Simulation summary

ωB97M-V//ωB97X-D3(BJ) gives gaseous CoBr(CO)3 (name: bromotricarbonylcobalt) a Co-centred 3d character of the orbital holding the additional electron in the structurally relaxed anion of 66 %, a C-centred 2p character of the orbital holding the additional electron in the structurally relaxed anion of 12 %, a Br-centred 4p character of the orbital holding the additional electron in the structurally relaxed anion of 7 %, an O-centred 2p character of the orbital holding the additional electron in the structurally relaxed anion of 6 %, a C-centred 2s character of the orbital holding the additional electron in the structurally relaxed anion of 4 % and a root-mean-square orbital radius r_rms of the excess electron (relaxed anion) of 1.5 Å.

ωB97M-V//ωB97X-D3(BJ) predicts that gaseous Co(SiH3)(CO) (name: carbonyl(silyl)cobalt) (remark: spin-contaminated) has a Co-centred 3d character of the orbital holding the additional electron in the structurally relaxed anion of 69 %, a Co-centred 4s character of the orbital holding the additional electron in the structurally relaxed anion of 27 % and a root-mean-square orbital radius r_rms of the excess electron (relaxed anion) of 1.3 Å.